Within PET-OMat-S (machine-learned potential), CaS2 (I4/mcm, no. 140) is found to have a formation energy from the elements of -1.36 eV per atom. Within HSE, Nb3B2 (P4/mbm, no. 127) is found to have a volume per atom of 12.5 Å3/atom. ordered Sr0.5Ba0.5CuAs (P-3m1, no. 164) was studied in GGA-PBEsol, where its second-order elastic constant C33 equals 85.73 GPa, its second-order elastic constant C44 equals 37.75 GPa, its Poisson's ratio from the Hill-averaged bulk and shear moduli equals 0.233, its polycrystalline P-wave velocity equals 4.375 km s⁻¹, its transverse elastic wave velocity in the polycrystal equals 2.581 km s⁻¹ and its Debye temperature Θ_D from the average sound velocity equals 300.0 K. InBa3O (Pm-3m, no. 221) (+3% biaxial strain in the (001) plane, other dimensions held) was studied in TM, where its DOS within ~0.2 eV of E_F equals 1.014 states/eV per atom and its avg. in-plane stress (+ = tension) equals 1.964 GPa. GaLuO3 (Imma, no. 74) was studied in BLYP+D3 (remark: doubtful: it includes the strain energy of another functional's geometry), where its formation energy from the elements equals -2.78 eV per atom. GaCoRuZr (F-43m, no. 216) was studied in GGA-PBEsol, where its minimum optical phonon frequency ω_min at the Γ point (imaginary modes negative) equals 193.4 1/cm. Within HSE06+D3(BJ), orthorhombic SiS2 (Ibam) (-1.5% uniaxial strain along [010]) is found to have a calculated E_g (direct) of 4.227 eV. Within SevenNet-l3i5 (machine-learned potential), RuLiAs2O6 (R3, no. 146) (remark: not the ground state; doubtful; without LO-TO splitting) is found to have a highest phonon wavenumber at q = 0 (without LO–TO splitting) of 689 1/cm. ordered Ta0.5Nb0.5CoSi (P-4m2, no. 115) was studied in GGA-PBEsol (remark: doubtful), where its average high-frequency dielectric constant equals 20.97 and its long-wavelength refractive index n_∞ averaged over polarisation directions equals 4.580. Within MACE-MPA-0 (machine-learned potential), InScS2 (P6_3/mmc, no. 194) is found to have a second-order elastic constant C44 of 18.84 GPa, a Poisson's ratio from the Hill-averaged bulk and shear moduli of 0.245, a polycrystalline P-wave velocity of 4.102 km s⁻¹, a transverse elastic wave velocity in the polycrystal of 2.384 km s⁻¹ and a Debye temperature Θ_D from the average sound velocity of 277.3 K. CaCd2GeSi (I4mm) (on the lattice of CaAg2GeSi) was studied in BLYP, where its DOS within ~0.2 eV of E_F equals 0.371 states/eV per atom. Within DD-r2SCANH, Ga4CdP4Se (R3m, no. 160) (-0.5% uniaxial strain along [0001]) is found to have a calculated E_g of 2.30 eV. HfSn2Se4Te2 (C2/m) was studied in rVV10, where its formation energy from the elements equals -0.54 eV per atom. NS2O (P-1) (at 8 GPa) was studied in DD-r2SCANH, where its calculated E_g (direct) equals 3.356 eV. Within HSE, Ti2CGe (R3m) is found to have a DOS within ~0.2 eV of E_F of 0.336 states/eV per atom and a ⟨v_F⟩ of 6.077 10⁵ m/s. MoSrO4 (C2/c, no. 15) was studied in r2SCAN+D3(BJ)-ATM, where its static relative permittivity equals 10.6. Experiment gives MoSrO4 (I41/a) a static permittivity of 9.49 (ceramic, microwave frequency).